{"compound": "beta-CuCl", "system": "(0001) in-plane biaxial strain of -0.5%", "method": "PW91", "energy relative to the unstrained cell [meV/atom]": 0.123, "mean in-plane stress, positive in tension [GPa]": -0.283}
{"compound": "ordered Ga0.8Al0.2N", "space_group": "#166", "method": "SevenNet-l3i5 (machine-learned potential)", "lowest optical phonon at the zone centre (negative if imaginary) [cm⁻¹]": 71.64}
{"compound": "ordered CGe0.5Si2.5", "space_group": "#8", "method": "GFN1-xTB (tight binding)", "volume [Å³ per atom]": 16.1}
{"compound": "fresnoite (Ba2TiSi2O8)", "method": "LDA", "remark": "doubtful", "electron effective mass [electron masses]": 2.65}